{"formula": "rhombohedral Pt3CoSe8", "sg": "R-3m, No. 166", "xc": "LDA", "density of states within about 0.4 eV of the Fermi level [states/eV per atom]": 0.416}
{"formula": "tetragonal Al2Ru5Ta2Ti", "sg": "P4/mmm, No. 123", "case": "iron incorporated on the ruthenium sublattice (Fe_Ru) (next to 8 Al), 10% Fe doping", "xc": "PBEsol", "density of states within about 0.4 eV of the Fermi level [states/eV per atom]": 0.528}
{"formula": "body-centered cubic V", "xc": "r2SCAN+D3(BJ)-ATM", "density of states within about 0.4 eV of the Fermi level [states/eV per atom]": 1.568}
{"formula": "tetragonal Zn2CuTi3", "sg": "P4/mmm, No. 123", "case": "neutral titanium vacancy defect (v_Ti) (next to 4 Cu, 4 Ti and 4 Zn), 24 atoms per supercell", "xc": "optPBE-vdW", "density of states within about 0.4 eV of the Fermi level [states/eV per atom]": 1.195}
{"formula": "SrMg2Rh2", "sg": "I4/mmm", "case": "Pb substituting for Mg, 1 in 10", "xc": "PBEsol", "density of states within about 0.4 eV of the Fermi level [states/eV per atom]": 0.435}
{"formula": "CuSn2Sb3", "sg": "Cc", "case": "Ga substituting for Sn (site 2 of 2), 1 in 12", "xc": "HSE06", "density of states within about 0.4 eV of the Fermi level [states/eV per atom]": 0.150}
{"formula": "SrRhAs", "sg": "P213", "xc": "r²SCAN", "density of states within about 0.4 eV of the Fermi level [states/eV per atom]": 0.307}
{"formula": "monoclinic SnAu4Mg2", "sg": "C2/m, No. 12", "xc": "HISS", "density of states within about 0.4 eV of the Fermi level [states/eV per atom]": 0.245}
{"formula": "Hf3Fe2Ni", "sg": "P4/mmm", "case": "neutral Ni vacancy, 24-atom cell", "xc": "LDA", "density of states within about 0.4 eV of the Fermi level [states/eV per atom]": 0.809}
{"formula": "NbRuPt2", "sg": "P4/mmm", "xc": "optB88-vdW", "density of states within about 0.4 eV of the Fermi level [states/eV per atom]": 0.586}
{"formula": "monoclinic ZrSi2", "sg": "C2/c, No. 15", "xc": "PBEsol", "density of states within about 0.4 eV of the Fermi level [states/eV per atom]": 0.272}
{"formula": "MgTiPd", "sg": "P4/nmm", "xc": "PBEsol", "remark": "doubtful", "density of states within about 0.4 eV of the Fermi level [states/eV per atom]": 0.551}
{"formula": "tetragonal Mo5Si3", "case": "vanadium incorporated on the molybdenum sublattice (6-fold site), 5% V doping", "xc": "HSE06", "density of states within about 0.4 eV of the Fermi level [states/eV per atom]": 0.461}
{"formula": "orthorhombic GaZnSr", "sg": "Imm2, No. 44", "case": "neutral argon interstitial (Ar_i), 24 atoms per supercell", "xc": "r²SCAN", "density of states within about 0.4 eV of the Fermi level [states/eV per atom]": 0.351}
{"formula": "RuPt6Pd", "sg": "P4/mmm", "case": "neutral Pt vacancy (next to 2 Pd, 8 Pt and 2 Ru), 32-atom cell", "xc": "PBEsol", "density of states within about 0.4 eV of the Fermi level [states/eV per atom]": 1.373}
{"formula": "hexagonal Al9Co2Sr", "sg": "P6/mmm, No. 191", "case": "nickel incorporated on the cobalt sublattice (Ni_Co), site fraction 1/4", "xc": "HISS", "density of states within about 0.4 eV of the Fermi level [states/eV per atom]": 0.140}
{"formula": "trigonal Pd3Ti2Te8Se2", "sg": "P3m1, No. 156", "case": "neutral antisite tellurium on the palladium sublattice (Te_Pd) (site 3 of 3), 45 atoms per supercell", "xc": "r2SCAN+D3(BJ)", "density of states within about 0.4 eV of the Fermi level [states/eV per atom]": 0.517}
{"formula": "hexagonal Zn2Au3Sr", "sg": "P6/mmm, No. 191", "case": "lithium incorporated on the zinc sublattice (Li_Zn), 16.7% Li doping", "xc": "r2SCAN+SOC", "density of states within about 0.4 eV of the Fermi level [states/eV per atom]": 0.385}
{"formula": "tetragonal Al8NiY2", "sg": "P4/mmm, No. 123", "case": "neutral aluminum vacancy defect (v_Al) (site 3 of 3), 33 atoms per supercell", "xc": "optB88-vdW", "density of states within about 0.4 eV of the Fermi level [states/eV per atom]": 0.318}
{"formula": "Hf8C3N2", "sg": "C2/m", "case": "B substituting for C (site 2 of 2), 1 in 6", "xc": "r²SCAN", "density of states within about 0.4 eV of the Fermi level [states/eV per atom]": 0.371}
{"formula": "Eu5Bi3", "sg": "P63/mcm", "case": "Sc substituting for Eu (8-fold site), 1 in 20", "xc": "PBEsol", "density of states within about 0.4 eV of the Fermi level [states/eV per atom]": 3.760, "spin polarisation near the Fermi level [%]": 97.14, "net spin moment of the cell [μB]": 138, "largest spin moment on one atom [μB]": 7.043}
{"formula": "tetragonal AuPd3Ca2Si4", "sg": "P-4m2, No. 115", "case": "copper incorporated on the gold sublattice (Cu_Au), site fraction 1/4", "xc": "r2SCAN+SOC", "density of states within about 0.4 eV of the Fermi level [states/eV per atom]": 0.444}
{"formula": "rhombohedral Pd3MoSe8", "sg": "R-3, No. 148", "xc": "AM05", "density of states within about 0.4 eV of the Fermi level [states/eV per atom]": 0.597}
{"formula": "cubic Al2NiO4", "sg": "Fd-3m, No. 227", "case": "tin incorporated on the aluminum sublattice (Sn_Al), site fraction 1/16", "xc": "r²SCAN", "remark": "doubtful: the cells may be in different spin or electronic states, so their differences needn't come from the stated change", "density of states within about 0.4 eV of the Fermi level [states/eV per atom]": 0.218, "largest spin moment on one atom [μB]": 1.607}
{"formula": "tetragonal W2VSi6", "sg": "I4/mmm, No. 139", "xc": "rev-vdW-DF2", "density of states within about 0.4 eV of the Fermi level [states/eV per atom]": 0.260}
{"formula": "orthorhombic CoRb2S2", "sg": "Ibam, No. 72", "case": "phosphorus incorporated on the sulfur sublattice (P_S), 25% P doping", "xc": "r²SCAN", "remark": "not the ground state", "density of states within about 0.4 eV of the Fermi level [states/eV per atom]": 0.230, "spin polarisation near the Fermi level [%]": -3.24, "net spin moment of the cell [μB]": 6.997, "largest spin moment on one atom [μB]": 2.491}
{"formula": "tetragonal Pd3Te4", "sg": "I4_1/amd, No. 141", "xc": "PBEsol", "density of states within about 0.4 eV of the Fermi level [states/eV per atom]": 0.544}
{"formula": "Ba2SrMnS6", "sg": "Fm-3m", "xc": "vdW-DF", "density of states within about 0.4 eV of the Fermi level [states/eV per atom]": 0.764, "spin polarisation near the Fermi level [%]": 2.47, "largest spin moment on one atom [μB]": 2.750}
{"formula": "tetragonal IrBa2O4", "sg": "I4/mmm, No. 139", "case": "calcium incorporated on the barium sublattice (Ca_Ba), site fraction 1/10", "xc": "PBEsol", "density of states within about 0.4 eV of the Fermi level [states/eV per atom]": 0.473}
{"formula": "fluorite-type Al2Pt", "case": "manganese incorporated on the aluminum sublattice (Mn_Al), site fraction 1/16", "xc": "HISS", "density of states within about 0.4 eV of the Fermi level [states/eV per atom]": 0.323, "spin polarisation near the Fermi level [%]": 0.09, "net spin moment of the cell [μB]": 4.429, "largest spin moment on one atom [μB]": 4.441}
{"formula": "tetragonal In4Pd5Sc", "sg": "P4/mmm, No. 123", "xc": "PBEsol", "density of states within about 0.4 eV of the Fermi level [states/eV per atom]": 0.398}
{"formula": "NbAsSe5", "case": "titanium incorporated on the niobium sublattice (Ti_Nb) in a sheet, site fraction 1/4", "xc": "HSE12s", "density of states within about 0.4 eV of the Fermi level [states/eV per atom]": 0.273}